Al₅GaPSb₃As₂ [Pm]; DFT (PBE); mean distance from As to its 4 nearest neighbours: 2.524 Å; mean distance from Sb to its 4 nearest neighbours: 2.651 Å
ordered AlP₀.₂₅Sb₀.₅As₀.₂₅ [Cm]; DFT (PBE); mean distance from As to its 4 nearest neighbours: 2.502 Å; mean distance from Sb to its 4 nearest neighbours: 2.666 Å
MoBaAs₂O₈ [C2/m]; DFT (PBEsol); mean distance from As to its 4 nearest neighbours: 1.720 Å
In₆P₂SbAs₃ [Pm]; DFT (r2SCAN); mean distance from As to its 4 nearest neighbours: 2.645 Å; mean distance from Sb to its 4 nearest neighbours: 2.784 Å
AlGaIn₄As₂P₄ [Cm]; DFT (PBE); mean distance from As to its 4 nearest neighbours: 2.569 Å; mean distance from P to its 4 nearest neighbours: 2.538 Å
Al6As2PSb3 [Cm]; DFT (PBEsol); mean distance from As to its 4 nearest neighbours: 2.516 Å; mean distance from P to its 4 nearest neighbours: 2.433 Å
MnNa₃CAsO₇ [P2₁/m]; DFT (PBEsol); mean distance from As to its 4 nearest neighbours: 1.720 Å
AlIn₅As₂P₄ [Pmm2]; DFT (r2SCAN); mean distance from As to its 4 nearest neighbours: 2.596 Å